| formula | system | method | remark | ΔE_seg (substitutional site in bulk TiSi2 → TiN fracture surface, < 0 if bound) [eV] |
|---|---|---|---|---|
| Mn substituting for Ti at the coincidence interface of C54 TiSi2(001) with Ti-terminated TiN(111) | 1.38 nm² per solute atom, 7:19 coincidence of surface unit cells, 4.2° in-plane rotation, strain in TiN of -3.1% and -3.6%, a-axis shortest and c-axis longest | r2SCAN meta-GGA | not checked against measurements; an idealized interface, with no sites tried inside the TiN; the host has moments that may be an artifact; the interface was relaxed in a higher electronic state; the conductor would break within itself first | 0.21 |